Task: estimate the rev-vdW-DF2//r2SCAN+rVV10 result for the reaction BH2* → BH* + H* (decomposition of an adsorbed fragment; the group's H moves to a surface C atom that is two bonds from its site) at two neighbouring top atoms (C-BH2 and bare C) on otherwise H-covered diamond(111) surface (0.88 nm² cell) (remark: r2SCAN+rVV10 missed its lab check on barriers).
Answer: Ea 0.83 eV and reverse barrier height 0.72 eV

Task: estimate the r2SCAN-D4//ωB97X-D3(BJ) result for the gas-phase dissociation Ga(OH)(Me-amd)2 → Ga(OH)(Me-amd) + Me-amd (Me-amd: N,N'-dimethylacetamidinato) (remark: not checked against measurements).
Answer: bond dissociation energy (BDE) at 0 K 3.46 eV

Q: What does HSE06 on r2SCAN geometries give for an In atom (bonded to 6 O; 3.92 Å from the defect) at an O vacancy holding two H (charge 0; as two H on metals; the missing O was bonded to 4 Zn; nearest metals Zn at 1.9 Å, Zn at 1.9 Å, Zn at 1.9 Å, Zn at 2.2 Å and Ga at 3.5 Å) in amorphous In-Ga-Zn oxide (In:Ga:Zn = 5:1:6) (remark: such values missed their lab check, which had only other elements; a learned potential made the glass; the sign means little, as η is near 1)?
A: The nuclear quadrupole interaction constant C_Q(¹¹⁵In) is 153 MHz.

Q: What does PBE0-D3(BJ)/SMD//B3LYP-D4 with no outer waters give for the aqueous conversion of [Ti(C2H3O3)(OH)(H2O)4]²⁺ (octahedral, singlet, ligand bound by 1 alcohol O, protonated at carboxyl O) to [TiO(C2H4O3)(H2O)4]²⁺ (octahedral, singlet, ligand bound by 1 carboxyl O, protonated at alcohol O and carboxyl O) (balanced by liquid water; ligand, in any protonation state: glycolate) (remark: not checked against measurements)?
A: The standard Gibbs free energy change at 25 °C is 16.7 kJ/mol.

Q: What does rev-vdW-DF2 give for the reaction Ru(Me-amd)2(CO)2* → Ru(CH3NC(CH3)NCH2)(Me-amd)(CO)2* + H* on Al-terminated RuAl(100) precovered with 2.5 CH3 per nm² (1.61 nm² cell, Me-amd: N,N'-dimethylacetamidinate) (remark: this method missed its lab check on clean surfaces' barriers; the barrier may be far too high, as the path may not begin at the reactant's lowest pose; it binds differently on the clean surface)?
A: The ΔETS relative to the clean surface (gas-phase reference for both) is -0.56 eV.

Task: estimate the ωB97X-D3(BJ) result for the first-order saddle point of the gas-phase ligand-exchange reaction Nb(CH3O)5 + SiH3N(CH3)2 -> Nb(N(CH3)2)(CH3O)4 + SiH3OCH3 (singlet path, step 2 of 2).
Answer: imaginary frequency magnitude 68 cm-1 and net Hirshfeld charge on the first reactant moiety 0.06 e

Q: What does transition-state theory with Eckart tunneling on ωB97M-V//ωB97X-D3(BJ) give for the gas-phase ligand metathesis of allyl(cyclopentadienyl)nickel with SiCl(CH3)3 giving chloro(cyclopentadienyl)nickel and Si(CH2CHCH2)(CH3)3 (remark: not checked against measurements; needs a change of spin, so may be far slower; a path in another spin may be far faster)?
A: The triplet-channel log₁₀[k∞(100 °C)/(cm³ molecule⁻¹ s⁻¹)] is -35.3, the triplet-channel log₁₀[k∞(200 °C)/(cm³ molecule⁻¹ s⁻¹)] is -30.9, the triplet-channel log₁₀[k∞(300 °C)/(cm³ molecule⁻¹ s⁻¹)] is -28.1 and the triplet-channel log₁₀[k∞(400 °C)/(cm³ molecule⁻¹ s⁻¹)] is -26.0.

Task: estimate the r2SCAN result for Sb substituting for As at the As core of a 30° Shockley partial in gallium arsenide (GaAs) (F-43m) (Burgers vector 1/6⟨112⟩, line along ⟨110⟩, glide plane (111), core structure: glide set, with its core atoms paired along the line, one defect per 16.0 Å of line) (remark: this method missed its lab check in Si).
Answer: dislocation binding energy for a Fermi level 0.1 eV above the valence band maximum, positive if attractive 0.24 eV and dislocation binding energy for a Fermi level 0.65 eV above the valence band maximum, positive if attractive 0.24 eV

Q: What does PBEsol give for the band of the O-H stretch of hydrogen-bonded OH bonded to Si (the lower in wavenumber of 2 such; one mode per cell) at the reacting site after the step Hf-O-H* + ZnEt2 → Hf-O-ZnEt* + C2H6 (earlier: HfCl4 binds at O-H and loses Cl as HCl, then H2O replaces the grafted group's Cl with OH, releasing HCl (three times)) on hydroxylated α-cristobalite SiO2(101) (single silanols, 4.9 OH/nm²) (1.6 nm² cell) (remark: another conformer than in r2SCAN+rVV10; the product may have lower forms)?
A: The mean bond length ⟨r⟩ of the stretching bonds is 1.021 Å.

Task: estimate the RPBE result for Th diffusion along the coincidence interface of Ir(111) with Ti-terminated TiN(111) (matched at 16:13 surface cells, rotated by 13.9°, TiN strained by 0.8% and 0.8%) (remark: the same calculation in r2SCAN missed its lab check; an idealized interface).
Answer: Q along [-101] (formation + migration) 2.65 eV, Q along [1-21] (formation + migration) 2.65 eV, activation energy difference relative to bulk diffusion, along the easiest direction -0.21 eV and segregation-corrected activation energy difference, Qgb + E_seg − Q_bulk (easiest direction) -0.84 eV

Task: estimate the optB88-vdW//rev-vdW-DF2 result for N(CH3)2* release from Mo((CH3)3CN)2(N(CH3)2)2* to form Mo((CH3)3CN)2(N(CH3)2)* on Mo(110) bearing a coadsorbed Zn layer of 14.3 atoms per nm² (1.75 nm² cell) (remark: the same calculation in rev-vdW-DF2 missed its lab check on clean surfaces' barriers; DFT didn't follow the whole path).
Answer: energy barrier for the surface reaction from the adsorbed initial state 0.70 eV and transition-state energy referenced to the vapour-phase reactant -0.74 eV

Q: What does HSE06 give for Ag_Hf in ordered Hf0.5Zr0.5O2 (P-1) (an ordered alloy)?
A: The d_min(Ag–O), q = +1 is 1.95 Å, the Ag dopant offset from the lattice site at q = +1 is 0.64 Å, the d_min(Ag–O), q = -1 is 1.94 Å, the Ag dopant offset from the lattice site at q = -1 is 0.72 Å, the d_min(Ag–O), q = -2 is 2.06 Å and the Ag dopant offset from the lattice site at q = -2 is 0.51 Å.

Q: What does r2SCAN on HSE06 geometries give for C on O's site next to Si on Hf's site in HfO2 (Pca21) (charge -1, spin 1/2, on the O site with 4 Hf at a mean 2.18 Å, about C1 symmetry, nucleus: Si with 3 O at 1.68 to 1.74 Å and 1 C at 1.86 Å, part of the defect, 1.86 Å from the atom with the most spin) (remark: this charge is never the stable one; the electron may be partly the host's own)?
A: The integrated spin magnetization in the atom's Voronoi volume is 0.000 electrons.

Task: estimate the harmonic transition-state theory on rev-vdW-DF2 result for the reaction Hf(MeCp)* → Hf* + (MeCp)* on Hf/N-terminated HfN(100) (remark: this method missed its lab check on barriers; DFT didn't follow the whole path).
Answer: log10 of the forward rate constant in s⁻¹ at 200 °C -0.5, log10 of the forward rate constant in s⁻¹ at 300 °C 1.7, log10 of the forward rate constant in s⁻¹ at 400 °C 3.3 and log10(k_rev/s⁻¹) at 300 °C, per site at unit coverages 11.3

Task: estimate the r2SCAN+rVV10 result for centrosymmetric orthorhombic (Pbcn) Hf0.75Zr0.25O2 with Ge dopants on 6.25% of the metal sites (stress-free, one quasi-random Hf23Zr7Ge2O64 cell) (remark: not checked against measurements).
Answer: shortest cell edge in the pseudocubic setting 4.908 Å, median of the three pseudocubic lattice parameters 5.161 Å and longest pseudocubic lattice parameter 5.641 Å

Task: estimate the rev-vdW-DF2 result for an ordered monolayer of the phosphonic acid C18H39O3P (R-PO(OH)2 → RPO3* + H2, R = octadecyl) on unmodified nickel (111) (3.21 molecules per nm², 1 per cell) (remark: this kind of calculation missed its lab check).
Answer: monolayer thickness d between the uppermost atoms of the uncoated substrate and of the molecules, neglecting H 15.7 Å